B3PW91 predicts that ordered Cs0.5Rb0.5Br (P-3m1) has a computed smallest direct gap of 6.066 eV.
PBE predicts that gallium(III) antimonide (GaSb) (P4/mmm) has a density of states within about 0.2 eV of the Fermi level of 0.473 states/eV per atom.
PBE predicts that NbAl5 (R-3c) (lattice fixed to that of VAl5) has a computed band gap of 0.00 eV.
PET-OMat-S (machine-learned potential) predicts that CuAl4 (I4/mmm) has an energy of formation of -0.07 eV per atom.
r2SCAN gives Hf2ZrO6 (I4/mmm) (under 12 GPa pressure) (remark: doubtful) a hole mass (harmonic mean over directions) of 0.703 m_e.
PBE gives Ga3PAs2 (P3m1) (under 2 GPa pressure) a lattice constant a of 3.955 Å, a lattice constant c of 19.57 Å, a density of 4.886 g/cm³, a mean distance to the nearest neighbour of 2.416 Å, a shortest distance from P to its first shell of neighbours of 2.374 Å and a longest distance from P to its first shell of neighbours of 2.406 Å.
PBE predicts that dipotassium disulfide (KS) (P-62m) has a mean electron mass of 0.52 electron masses.
r2SCAN gives palladium monoantimonide (PdSb) (F-43m) a density of states within about 0.2 eV of the Fermi level of 0.701 states/eV per atom and an energy relative to the P63/mmc structure of 392.7 meV/atom.